Computed values

| Compound | Symmetry | Case | Method | Result |
|---|---|---|---|---|
| YRh2P2 | P4/nmm | under uniaxial strain of -2% in the [001] direction | r²SCAN | volume per atom 15.8 A^3/atom |
| Co5Hg | Cmmm | - | GGA-PBEsol | E_form 0.23 eV per atom |